Simulation summary

| Formula | System | Method | Remark | Result |
|---|---|---|---|---|
| H at an interstitial site in amorphous InGaZnO4 formed by cooling at 270 K/ps | E_F at the CBM, referenced to ½H2 | DD-PBE0 | a learned potential made the glass; not checked against measurements | formation energy standard deviation among defect sites, charge +1 0.24 eV; standard deviation of the formation energy over sites in charge state -1 (only hydride configurations counted for charge -1) 0.35 eV |
| an O vacancy holding two H in amorphous In-Ga-Zn oxide (In:Ga:Zn = 1:1:2) | Fermi level at the conduction band minimum, against ½O2 and ½H2 | DD-PBE0 | a learned potential made the glass; not checked against measurements | formation energy standard deviation among defect sites, charge +2 0.23 eV; formation energy standard deviation among defect sites, charge 0 0.30 eV |
| H interstitial in amorphous In-Ga-Zn-O (In:Ga:Zn = 1:2:1) | E_F at the CBM, referenced to ½H2 | HISS | a learned potential made the glass; not checked against measurements; some of its traps are shallow in r2SCAN, and may ionise in a larger cell | formation energy standard deviation among defect sites, charge -1 0.40 eV |
| O-site N dopant in amorphous InGaZnO (In/Ga/Zn = 2/2/1) | at E_F = E_CBM, against ½N2 and ½O2 | HISS | a learned potential made the glass; not checked against measurements, and a related check on crystals missed; a single hole may be bound too weakly | formation energy standard deviation among defect sites, charge 0 0.22 eV |
| two H at a single O vacancy site in amorphous In Ga Zn oxide with In, Ga and Zn in the atomic ratio 4:1:1 | at E_F = E_CBM, against ½O2 and ½H2 | hybrid DFT (HSE06) | a learned potential made the glass; not checked against measurements | formation energy standard deviation among defect sites, charge +2 0.33 eV; formation energy standard deviation among defect sites, charge 0 0.41 eV |
| O-site N dopant in amorphous InGaZnO (In/Ga/Zn = 1/3/2) | at E_F = E_CBM, against ½N2 and ½O2 | DFT (r2SCAN) | a learned potential made the glass; not checked against measurements, and a related check on crystals missed | formation energy standard deviation among defect sites, charge +1 0.32 eV; formation energy standard deviation among defect sites, charge -1 0.26 eV |
| O vacancy in amorphous In–Ga–Zn–O with a cation ratio In:Ga:Zn of 5:1:6 | E_F at the CBM, referenced to ½O2 | DFT (r2SCAN) | a learned potential made the glass; not checked against measurements | formation energy standard deviation among defect sites, charge +2 0.55 eV |
| fluorine incorporated in place of oxygen in an amorphous In-Ga-O network (In-to-Ga ratio of 1 to 2) | at E_F = E_CBM, against ½F2 and ½O2 | HSE06 (relaxed in HSE06) | a learned potential made the glass; not checked against measurements; some sites trap no further electrons; some of its traps are shallow in r2SCAN, and may ionise in a larger cell | formation energy standard deviation among defect sites, charge -1 0.64 eV |